Simulation summary

When a Li_i center in wurtzite GaN (space group P63mc) (defect charge +1, concentration 1e20 cm⁻³, carrier-phonon scattering not included) is calculated with HSE06 (partly with r2SCAN force constants) + T-matrix and Boltzmann transport (remark: the same calculation in r2SCAN missed its lab check on dopants that give free carriers; the defect's scattering is probably a little low), the κ_L (⊥ c, 300 K) is 165 W/(m K) and the κ_ph(300 K) along c is 160 W/(m K). We ran PBEsol (partly with r2SCAN force constants) + T-matrix and Boltzmann transport on a Mn_Mg center in MgO (space group Fm-3m) (charge state 0, 5 unpaired spins) (remark: the same calculation in r2SCAN missed its lab check; leaves out scattering by the defect's spin or reorientation) and found that its lattice contribution to the thermal conductivity at 300 K with 1 × 10¹⁷ defects per cm³ is 54.2 W/(m K), its k_L (300 K, defect conc. 1e18 cm⁻³) is 54.1 W/(m K), its phonon contribution to the thermal conductivity at 300 K with 1 × 10¹⁹ defects per cm³ is 52.9 W/(m K), its κ_L at 300 K with 1 × 10²⁰ defects/cm³ is 46.2 W/(m K) and its lattice thermal conductivity at 300 K for a defect concentration of 1 × 10²¹ cm⁻³ is 28.7 W/(m K). When Fe on Sn's site in rutile SnO2 (space group P42/mnm) (charge +1, 3 unpaired electrons, no free-carrier scattering, 1e20 defects/cm³, averaged over directions) is calculated with HSE06 (partly with r2SCAN force constants) + T-matrix and Boltzmann transport (remark: the same calculation in r2SCAN missed its lab check on dopants that give free carriers; the defect's scattering is probably a little low; leaves out scattering by the defect's spin or reorientation; the change in the bonds probably reaches beyond the atoms calculated), the lattice contribution to thermal conductivity at 300 K including boundary scattering with L_b = 20 nm is 10.6 W/(m K), the lattice contribution to thermal conductivity at 300 K including boundary scattering with L_b = 100 nm is 19.0 W/(m K) and the lattice contribution to thermal conductivity at 300 K including boundary scattering with L_b = 1000 nm is 29.7 W/(m K). When an As_Ge center in diamond-cubic Ge (space group Fd-3m) (defect charge +1, concentration 1e20 cm⁻³, carrier-phonon scattering not included) is calculated with PBEsol (partly with r2SCAN force constants) + T-matrix and Boltzmann transport (remark: the same calculation in r2SCAN missed its lab check on dopants that give free carriers; the host's gap nearly or wholly closes in this functional), the lattice thermal conductivity at 300 K with defect scattering from the mass difference only is 49.9 W/(m K) and the LTC at 300 K with the defect modelled solely by changes in interatomic force constants is 48.0 W/(m K).